Within r2SCAN+rVV10, Mn2Y5Te2 (space group Cmcm) is found to have a density of states at the Fermi level with spin-orbit coupling of 0.51 per eV per atom.
Within r²SCAN, ordered Am2Zr1.5Ti0.5O7 (space group R-3m) is found to have a ΔEf of -3.50 eV per atom.
Within HSE, CsFe(SO4)2 (space group P-3) is found to have a computed lowest direct bandgap of 3.72 eV.
Sn5Co6Sm3 (space group Immm) was studied in r²SCAN, where its average partial charge on samarium by Bader partitioning equals 1.46 e, its average partial charge on cobalt by Bader partitioning equals -0.34 e and its average partial charge on tin by Bader partitioning equals -0.47 e.
Within r2SCAN+rVV10 shifted to the HSE06 gap, ordered WTe0.5Se1.5 (space group P-6m2) is found to have a computed offset of the absorption onset above the band gap of 0.40 eV, a direct absorption onset at α = 10 μm⁻¹ of 1.84 eV, an α at 589 nm (direct transitions only) of 15 per μm and an ideal solar cell efficiency η (thickness L = 0.5 μm, direct absorption) of 22.3 %.
PtS2 (space group P63mc) was studied in r2SCAN + SOC, where its r²SCAN bandgap including SOC equals 1.15 eV. Experiment gives PtS2 (P-3m1) a band gap of 0.95 eV (layer-type structure).
Within r²SCAN, AuPd14Te (space group Amm2) is found to have a computed band gap Eg of 0.00 eV.
Within r2SCAN+U+rVV10, FeVO4 (space group P-1) is found to have a stiffness matrix element C24 of 0.1 GPa, a stiffness matrix element C25 of -5.4 GPa, a stiffness matrix element C26 of -23.1 GPa, a stiffness matrix element C34 of 0.1 GPa, a stiffness matrix element C35 of -23.8 GPa and a stiffness matrix element C36 of -18.4 GPa.
Cu2P7 (space group C2/m) was studied in HSE, where its computed band gap Eg equals 1.28 eV.
ScBaTe2F (space group P4/mmm) was studied in r2SCAN+rVV10, where its VB1–VB2 splitting equals 0.47 eV.
BeCs2H4 (space group Pnma) was studied in HSE, where its computed lowest direct bandgap equals 5.39 eV and its computed energy gap including spin-orbit interaction equals 5.37 eV.
Within r2SCAN+rVV10, AuNpCl6 (space group P-1) is found to have a highest spin moment in any atom-centred sphere of 2.15 Bohr magnetons.
Ga4In7 (space group P-6m2) was studied in r²SCAN, where its occupation n_4p per Ga atom equals 2.0 and its occupied Ga 4p band centre relative to EF equals -3.55 eV.
C18H13NO (space group C2/c) was studied in r2SCAN+rVV10, where its hole eff. mass (4° from c) equals 20 m0.
Within r²SCAN, GaNi8As2 (space group C2/m) is found to have a bare intraband plasma frequency ħω_p of 3.64 eV, a lowest bare plasma energy over all polarisations of 3.13 eV, a ħω of the lowest plasmon of 18.58 eV, a plasmonic quality factor −ε1/ε2 at 633 nm of 0.27, an opaque-surface solar absorptance α_sol of 39 % and a fraction of daylight transmitted by a 10-nm-thick film of 26 %.
Within r²SCAN, Ni4Zn5Ga (space group C2/m) is found to have a ΔEf of -0.21 eV per atom.
NpNaN2 (space group C2/m) was studied in r²SCAN, where its total magnetic moment per atom equals 0.00 μB/atom.
CuNi4La (space group P-6m2) was studied in r²SCAN, where its average partial charge on lanthanum by Bader partitioning equals 1.46 e, its average partial charge on nickel by Bader partitioning equals -0.31 e and its average partial charge on copper by Bader partitioning equals -0.22 e.
Within r2SCAN+rVV10, K2Po5 (space group C2/m) is found to have a bare intraband plasma frequency ħω_p of 1.92 eV, a lowest bare plasma energy over all polarisations of 0.73 eV, a ħω of the lowest plasmon of 12.06 eV, an opaque-surface solar absorptance α_sol of 52 %, a fraction of daylight transmitted by a 10-nm-thick film of 29 % and a hyperbolic bandwidth of 0.40 eV.
Al2Au2Tb (space group P4/nmm) was studied in r²SCAN, where its hyperbolic bandwidth equals 0.00 eV and its mean imaginary part of the interband dielectric function from 800 to 2500 nm equals 28.
Within r²SCAN, YNbO8Se2 (space group Cmce) is found to have an occupation n_2p per O atom of 4.9 and an occupied O 2p band center relative to the valence band maximum of -3.18 eV.
C7H10O5 (space group P21) was studied in r2SCAN+rVV10 shifted to the HSE06 gap, where its direct absorption onset at α = 1 μm⁻¹ equals 5.97 eV, its computed offset of the absorption onset above the band gap equals 0.01 eV, its direct absorption onset at α = 10 μm⁻¹ equals 6.87 eV, its α at 589 nm (direct transitions only) equals 0.00 per μm and its ideal solar cell efficiency η (thickness L = 0.5 μm, direct absorption) equals 0.0 %.
Y2Mg7 (space group Cmcm) was studied in r²SCAN, where its PDOS(EF) of yttrium 4d orbitals per eV per atom of Y equals 1.42.
Within r²SCAN, Mg(HSeO3)2 (space group P21/c) is found to have a Vzz at the Mg nucleus of 0.93 ×10²¹ V/m², an electric field gradient asymmetry η at the magnesium nucleus of 0.65, a Mg quadrupolar coupling constant CQ (absolute value) of 4.49 MHz, a highest NQR transition frequency for Mg of 1.26 MHz, a Vzz at the H nucleus of 2.52 ×10²¹ V/m² and an electric field gradient asymmetry η at the hydrogen nucleus of 0.15.